DFT results

We ran constrained RPA (on PBEsol's bands without spin) on CuZnO<sub>3</sub>H<sub>3</sub>Cl in P2<sub>1</sub>/m, No. 11 and found that its energy cost of moving an electron between two ions divided by the hopping broadening of its orbitals is 5.89, its U/W (cRPA, frontier d bands) is 5.13 and its on-site Coulomb repulsion U in the frontier d bands from constrained RPA is 3.5 eV. When KCu2H3O2(SeO4)2 in C2/m is calculated with constrained RPA (on PBEsol's bands without spin), the energy cost of moving an electron between two ions divided by the hopping broadening of its orbitals is 5.18, the U/W (cRPA, frontier d bands) is 5.50 and the on-site Coulomb repulsion U in the frontier d bands from constrained RPA is 2.7 eV. When NbK<sub>2</sub>Br<sub>4</sub>F<sub>2</sub> in C2/m, No. 12 is calculated with constrained RPA (on PBEsol's bands without spin), the energy cost of moving an electron between two ions divided by the hopping broadening of its orbitals is 6.29, the U/W (cRPA, frontier d bands) is 5.92 and the on-site Coulomb repulsion U in the frontier d bands from constrained RPA is 3.1 eV. We ran constrained RPA (on r2SCAN's bands without spin) on K2NbCl4F2 in C2/m and found that its energy cost of moving an electron between two ions divided by the hopping broadening of its orbitals is 9.69, its U/W (cRPA, frontier d bands) is 9.31 and its on-site Coulomb repulsion U in the frontier d bands from constrained RPA is 4.1 eV. When AgK<sub>2</sub>F<sub>4</sub> in P2<sub>1</sub>/c, No. 14 is calculated with constrained RPA (on r2SCAN's bands without spin), the energy cost of moving an electron between two ions divided by the hopping broadening of its orbitals is 50.43, the U/W (cRPA, frontier d bands) is 39.90 and the on-site Coulomb repulsion U in the frontier d bands from constrained RPA is 5.1 eV.